| crystal | space group | system | theory | remark | surface energy [J/m²] |
|---|---|---|---|---|---|
| Zr3Ta8C7(0001) surface | P-3m1 | - | r2SCAN | - | 3.08 |
| ZrSnO4(010) surface | P2/c | - | PBEsol | - | 1.32 |
| ordered Ta0.25Nb0.75N(20-21) surface | P-6 | - | r2SCAN | - | 2.48 |
| Ga6Ge2BiAs3 | Cm | (010) surface | r2SCAN | - | 0.53 |
| AlB2-type LuB2 | P6/mmm | (11-21) surface | r2SCAN | - | 2.51 |
| CsAgTe(0001) surface | R-3 | - | r2SCAN+rVV10 | perhaps lowered by a distortion | 0.30 |
| Re2PtN | P-6m2 | (0001) surface | r2SCAN | - | 0.98 |
| LaGa6(001) surface | I4/mmm | - | r2SCAN | - | 0.38 |